Q: What does PBEsol give for tetragonal MoPt [P4/mmm]?
A: The calculated density is 16.21 g/cm³, the ⟨dNN⟩ is 2.700 Å, the unit cell dimension a is 2.700 Å, the lattice constant c is 4.090 Å and the average nearest-neighbor distance at the 12-coordinate Mo site is 2.765 Å.
Experimentally, MoPt (phase not stated) has a density of 15.7 g/cm³ (approximate).

Q: What does PBE give for hexagonal Mg5In [P-62m] (+1.6% biaxial strain in the (0001) plane) (remark: doubtful)?
A: The density of states within about 0.2 eV of the Fermi energy is 0.424 states/eV per atom and the E(ε) − E(0) is 2.082 meV/atom.

Task: estimate the PET-MAD-S 1.6 (machine-learned potential) result for SrAl4 [I4/mmm] (-0.8% biaxial strain in the (100) plane) (remark: without LO-TO splitting).
Answer: highest phonon wavenumber at q = 0 (without LO–TO splitting) 366 cm^-1

Q: What does PBE give for monoclinic In3Ga4AlAs8 [Pm] (+2% biaxial strain in the (001) plane)?
A: The average volume per atom is 27 Å3/atom.

Task: estimate the PW91 result for hexagonal TaTiN2 [P-6] (on the lattice of TaVN2).
Answer: density of states within about 0.4 eV of the Fermi energy 0.350 states/eV per atom

Task: estimate the PBEsol result for WRuN2 [Cc].
Answer: average volume per atom 10 Å3/atom

Q: What does HSE06@PBE give for tetragonal LaLuAl2O6 [P4/nbm]?
A: The calculated min. direct gap is 5.263 eV.

Q: What does PBEsol give for L12 Pd3Au (+2% biaxial strain in the (110) plane)?
A: The lowest optical-branch frequency at the BZ center (negative for an imaginary mode) is 117.3 cm^-1.

Q: What does PBE give for a 2D sheet of SnSSe?
A: The effective mass of electrons is 0.35 m₀.

Q: What does PBEsol give for Ru3Pt [Immm]?
A: The calculated E_gap is 0.0 eV.

Task: estimate the r²SCAN result for KYSn2O6 [Amm2].
Answer: distance from yttrium to the furthest atom in its first coordination sphere 2.422 Å

Task: estimate the PET-OMAD-S (machine-learned potential) result for rhombohedral CaPb3S2Se2 [R-3m].
Answer: bulk modulus B 51 GPa

Q: What does PBE give for rhombohedral Zr2MoRh3 [R-3m] (+1.5% biaxial strain in the (0001) plane)?
A: The (0001) out-of-plane strain is -1.152 %.

Task: estimate the HSE06 result for ScNiBi [F-43m] (on the lattice of ScNiSb).
Answer: magnetic moment 0.0 μB/atom

Task: estimate the PBE result for AuPtCd2Pb2 [F222].
Answer: calculated density 12.19 g/cm³, ⟨dNN⟩ 2.930 Å, unit cell dimension a 5.609 Å, b lattice parameter 9.894 Å, lattice constant c 10.12 Å and average nearest-neighbor distance at the 10-coordinate Pt site 2.955 Å

Q: What does PBEsol give for trigonal GeSi3 [P3m1] (-1.2% biaxial strain in the (0001) plane)?
A: The E(ε) − E(0) is 4.066 meV/atom and the average in-plane stress (tensile positive) is -2.691 GPa.